DFT results

the reaction Ti(CH3)Cl* → Ti(CH3)* + Cl* on Si/Ti-terminated C54-TiSi2(131) (axes a < b < c) was studied in harmonic transition-state theory on RPBE//rev-vdW-DF2, where its log10 of the forward rate constant in s⁻¹ (200 °C) equals -0.7, its log10 of the forward rate constant in s⁻¹ (300 °C) equals 1.7, its log10 of the forward rate constant in s⁻¹ (400 °C) equals 3.3 and its log10 of the backward rate constant in s⁻¹ (300 °C, per site at unit coverages) equals 9.4.

The carbon-titanium pair (C(O)–Ti(Hf)) in monoclinic HfO2 (charge -1, spin 1/2, on the O site with 4 Hf at a mean 2.20 Å, about C1 symmetry, nucleus: Ti with 6 O at 1.93 to 2.36 Å and 1 C at 1.98 Å, part of the defect, 1.98 Å from the atom with the most spin) was studied in DD-PBE0 on HSE06 geometries (remark: this charge is never the stable one), where its net spin on the atom (in its Voronoi cell) equals -0.028 electrons.

Within r2SCAN on HSE06 geometries, the carbon-copper pair (C(O)–Cu(i)) in α-quartz SiO2 (space group P3_221) (charge +2, spin 1/2, about C1 symmetry, nucleus: Cu with 2 O at 1.86 to 1.89 Å and 1 C at 2.11 Å, part of the defect, 2.11 Å from the atom with the most spin) (remark: may be spin-contaminated) is found to have a net spin on the atom (in its Voronoi cell) of -0.124 electrons.

the entrance complex for the Ta(CH3O)4(HCHO) + H2 abstraction channel of the gas-phase H + Ta(CH3O)5 reaction (multiplicity = 2) was studied in PW6B95-D3(BJ)//ωB97X-D3(BJ) (remark: not checked against measurements), where its enthalpy at 298 K relative to the separated reactants equals -0.8 kJ/mol.

Within r2SCAN + T-matrix, a gold substitutional on silicon (Au(Si)) in 3C-SiC (neutral defect with 3 unpaired electrons) (remark: not checked against measurements; leaves out scattering by the defect's spin or reorientation) is found to have a lowest resonant phonon-scattering frequency (sharp or broad, from the scattering phase shifts) of 3.0 THz.

An In atom (bonded to 5 O at 2.10 to 2.17 Å) in amorphous indium zinc oxide with an atomic In:Zn ratio of 5:1 (pristine structure from quench run 6) was studied in LAK on r2SCAN geometries (remark: such values missed their lab check, which had only other elements; a learned potential made the glass), where its quadrupole coupling C_Q of ¹¹⁵In equals 278 MHz.

Within HSE06 on r2SCAN geometries, the recoil ejection of OH from the surface of chlorinated α-Al2O3(0001), with 5.1 terminal Cl and 5.1 bridging OH per nm² (whole OH group kicked along the outward surface normal, 3 O–Al bonds to the surface, group's O atom 2.63 Å below the topmost atom, 1.37 nm² cell, 0 K) (remark: not checked against measurements) is found to have a frozen-atom removal energy (to take neutral OH far away with every atom frozen) of 6.76 eV.

Within r2SCAN with a full core hole, the mean spectrum of 8 random O atoms in amorphous gallium zinc oxide with an atomic Ga:Zn ratio of 1:1 (pristine structure from quench run 5, 1 eV line broadening, absolute energy scale set by the measured peak of ZnO) (remark: not checked against measurements; a learned potential made the glass) is found to have a peak cross-section of the O K-edge absorption (the only peak) of 1.03 Mb.

HCOOH on CO-precovered Mo(321) (9.0 CO/nm²) (periodic surface cell of 1.11 square nanometres) was studied in rev-vdW-DF2 (remark: the surface itself rearranges; the layer has a lower arrangement that the search missed; the search may have missed a lower arrangement of the layer), where its net Bader charge on the adsorbate equals 0.03 e, its work function change on adsorption equals -0.58 eV and its highest harmonic wavenumber of the adsorbate equals 3047 cm-1.

Within PBEsol + non-self-consistent spin-orbit coupling on rescaled r2SCAN geometries, hafnium silicide (HfSi2) (space group Cmcm) (remark: not checked against measurements) is found to have a bulk ballistic conductance per area at 300 K (along [001]) of 0.416 ×10¹⁵ S/m².

a Ga vacancy near the interface of HfO2 on GaN(0001) (6.1 Å into the GaN from interface 1, the Ga face, (0001), of GaN against HfO2, at a site bonded to 4 N) was studied in hybrid DFT (HSE06) (remark: one site in one model; a broken-symmetry spin state), where its net spin moment (charge state +1) equals 0.00 μB, its shortest distance across the vacancy, N-N (charge state +1) equals 3.58 Å and its largest Hirshfeld spin of one atom, on N (charge state +1) equals 0.76 μB.

Within HSE06-D3(BJ)//r2SCAN+rVV10, the ligand transfer F* + AlCl(CH3)2 → Cl* + AlF(CH3)2, which hands Cl to a top Sn atom (originally bonded to 5 O and 1 F) on SnO2(110) (rutile, fluorinated, F coverage 9.3 nm⁻²) (in-plane supercell area: 1.29 nm2) (remark: not checked against measurements; its electronic state is in doubt; sensitive to the slab's thickness) is found to have an adsorption energy before reaction (negative if bound) of -1.24 eV.

Within DFT (r2SCAN), an O atom (bonded to 1 Ga and 2 Zn; to 1 Ga and 3 Zn without the defect; 3.24 Å from the defect) at an O vacancy (charge +2; the missing O was bonded to 4 Zn; nearest metals Zn at 2.4 Å, Zn at 2.8 Å, Zn at 3.0 Å, Zn at 3.1 Å and Ga at 3.6 Å) in amorphous multicomponent oxide with In, Ga and Zn cations in a mole ratio of 1:3:6 (remark: such values missed their lab check; a learned potential made the glass; includes a lasting rearrangement of the glass) is found to have a quadrupole coupling C_Q of ¹⁷O of 4.71 MHz and a field-gradient asymmetry η of 0.31.

rs-MgO ((111) film at 0% biaxial strain, space group Fm-3m, pseudocubic axes a ≤ b ≤ c) was studied in DFT (LDA) (remark: the same calculation in r2SCAN+rVV10 missed its lab check; r2SCAN+rVV10 missed a lab check of how strain shifts anatase's soft mode), where its soft-mode share of the ionic permittivity along a equals 1, its soft-mode share of the ionic permittivity along b equals 1 and its soft-mode share of the ionic permittivity along c equals 1.

Ru(cymene)(tmm) adsorbed on Ru(0001) precovered with 1.9 tmm per nm² (1.59 nm² cell, cymene: p-cymene, tmm: trimethylenemethane) was studied in rev-vdW-DF2, where its longest Ru-C bond length within the adsorbate equals 2.26 Å and its longest C-C bond length within the adsorbate equals 1.54 Å.

Within hybrid DFT (HSE06), Ce on Ge's site in diamond-cubic Ge (space group Fd-3m) (remark: a charge may not be stable; a further charge may be stable; this method missed its lab check) is found to have a highest stable charge of 1 e.

Within r2SCAN+rVV10//rev-vdW-DF2, the reaction Si2H6* → 2 SiH3* on Si-terminated IrSi(011) (axes b < a < c) precovered with 7.6 Si per nm² (periodic surface cell of 1.57 square nanometres) (remark: the same calculation in rev-vdW-DF2 missed its lab check on clean surfaces' barriers; it binds differently on the clean surface; the clean surface's value is doubtful) is found to have an energy of the transition state less that on the clean surface, both relative to the gas of 0.24 eV.

Within hybrid DFT (HSE06), the germanium-oxygen pair (Ge(Al)–O(N)) in aluminum nitride (AlN) (charge -1, spin 1/2, about C1 symmetry, nucleus: Ge with 2 N at 1.98 to 2.02 Å, part of the defect and with the most spin) (remark: this charge is never the stable one) is found to have a quadrupole coupling eQVzz/h of ⁷³Ge of -47.1 MHz, a field-gradient asymmetry η of 0.32, a net spin on the atom (in its Voronoi cell) of 0.343 electrons, a net s spin on the atom (in its PAW sphere) of 0.003 electrons, a net p spin on the atom (in its PAW sphere) of 0.169 electrons and a net d spin on the atom (in its PAW sphere) of 0.015 electrons.

The magnesium-oxygen pair (Mg(C)–O(C)) in cubic diamond (C) (0 charge state, slightly distorted from Cs to C1 symmetry) was studied in HSE06 at r2SCAN's lattice (remark: the ground state's spin is unsure), where its mean distance from O to 2 C neighbours (for the defect's O) equals 1.417 Å.

SiH3SiH2SiH2 adsorbed on Si-terminated TaSi2(10-12) precovered with 6.5 I per nm² (1.53 nm² cell) was studied in rev-vdW-DF2 (remark: an adsorbed state may be short-lived; the search may have missed a lower arrangement of the layer), where its net Bader charge on the adsorbate equals -0.05 e, its work function change on adsorption equals 0.05 eV and its highest harmonic wavenumber of the adsorbate equals 2193 cm-1.

A ruthenium substitutional on barium (Ru(Ba)) in tetragonal BaTiO3 was studied in DD-RSH-CAM (remark: the perfect host is probably unstable at 0 K; less sure for a partly filled d or f shell; a charge may not be stable), where its transition level below conduction band (-1/-2) equals 0.13 eV.

Within LAK on r2SCAN geometries, an O atom (bonded to 2 Ga and 1 Zn; 3.04 Å from the defect) at interstitial H (charge -1; as a hydroxyl; nearest metals Ga at 2.4 Å, Zn at 2.4 Å, Zn at 2.8 Å, Zn at 3.0 Å and Zn at 3.1 Å) in amorphous gallium zinc oxide with an atomic Ga:Zn ratio of 1:5 (remark: such values missed their lab check; a learned potential made the glass; metals trap two of the electrons, and in HSE06 such forms are almost never as stable as charge +1; includes a lasting rearrangement of the glass) is found to have a quadrupole coupling C_Q of ¹⁷O of 4.08 MHz.

Within PBE0-D3(BJ) on r2SCAN+rVV10 geometries, the reaction Si-CH3 + H2S → Si-SH + CH4 of one molecule with one Si-CH3 bond in amorphous organosilicate dielectric (SiCOH) containing one -CH3 group per silicon atom (simulated as Si22C22O33H66) (at a representative bond of 1.84 Å, the attacked Si has O at 1.63, 1.63 and 1.63 Å and C at 1.84 Å, the leaving C has 3 H and 1 Si at angles of 111°, 111°, 111° to the bond) (remark: the glass is a bond-switching model) is found to have a calculated gap of the cell at Γ (before the molecule comes) of 7.65 eV, a calculated gap of the cell at Γ (with the molecule beside it, before it reacts) of 6.74 eV, a calculated gap of the cell at Γ (at the transition state) of 5.89 eV and a calculated gap of the cell at Γ (in the product) of 6.76 eV.

Within r2SCAN+rVV10, the etch step CF4(g) → CF2 (on 1 N) + 2 F (each on 1 Si), with the surface's Si-N formed (CF4 breaking its C-F bond) on clean β-Si3N4(0001) (in-plane supercell area: 1.50 nm2) (remark: not checked against measurements; the surface is metastable, as it has a lower form) is found to have an activation barrier (from the adsorbed state) of 0.52 eV, a transition-state energy (relative to the separated reactants) of 0.10 eV, a reverse barrier of 5.10 eV and an overall barrier (largest rise from any state to a later one) of 0.52 eV.